Simulation summary

The (111) facet of zirconium oxide ZrO2 in Pbcn (on: cation) was studied in r²SCAN (remark: with the H2O split), where its adsorption energy of H2O on a metal or metalloid ion equals -1.88 eV and its adsorption energy of H2O on a metal or metalloid ion less that of NH3 equals -0.29 eV.